Simulation summary

r2SCAN+rVV10 run on C12H15ClN2O5 [P-1] finished: effective mass of holes at an angle of 6° to [011] = 3.8 m₀, hole effective mass at 7 degrees from the crystallographic a direction = 6.6 m₀